r2SCAN predicts that a (001) thin film of CoCr₂Te₄ (about 12 Å thick, orientation given in the ordered crystal's axes, with selenium in place of the outermost tellurium) has a net spin moment of 1.02 μB/atom.

PBEsol gives the (11-20) surface of NaTbS2 [R-3m] (7.9 Å film) a net spin moment of 1.50 μB/atom.

PBEsol predicts that BaPbFeNbO₆ [#216] has a net spin moment of 0.49 μB/atom.

HSE06 predicts that TbScGe [#139] has a net spin moment of 2.30 μB/atom.